First-principles data

Crystal	Symmetry	System	Method	Shortest Mn–As separation, defect charge +1 [Å]	Mn off-site displacement, q = +1 [Å]	Shortest Mn–As separation, defect charge 0 [Å]	Mn off-site displacement, q = 0 [Å]	Shortest Mn–As separation, defect charge -1 [Å]	Mn off-site displacement, q = -1 [Å]
cubic BAs	F4̄3m	substitutional Mn impurity at the B site (Mn_B)	hybrid DFT (HSE06)	2.31	0.04	2.31	0.02	2.29	0.05